hexagonal GaN, As–vacancy complex (As_N–v_N), charge 0, spin 1/2, about Cs symmetry, nucleus: Ga with 3 N at 1.95 to 1.97 Å and 1 Ga at 2.61 Å, 3.21 Å from the atom with the most spin by DD-PBE0 on HSE06 geometries (remark: the isotropic part lacks core polarization) -> isotropic ⁶⁹Ga hyperfine coupling a 460 MHz, axial ⁶⁹Ga hyperfine coupling b (A∥ = a + 2b) 26.1 MHz